Simulation summary

monoclinic SnPb₅S₂Te₄ (Pm), -2.4% isotropic strain within the (100) plane | r²SCAN | energy relative to the unstrained structure 5.550 meV per atom | average in-plane stress (σxx + σyy)/2 (tensile > 0) -1.134 GPa